Simulation summary

At the BEEF-vdW level, NiNbNO (space group P4/nmm) shows a N(E) within ~0.2 eV of E_F of 0.525 states/eV per atom.
According to HSE06, BiGa2AlN4 (space group C2) has a volume per atom of 13.0 Å³ per atom.